Within MACE-MPA-0 (machine-learned potential), InAl3O6 (space group R3) (-0.75% biaxial strain in the (10-10) plane) is found to have an elastic strain energy of 1.253 meV per atom and a mean in-plane normal stress in the tension-positive convention of -2.825 GPa.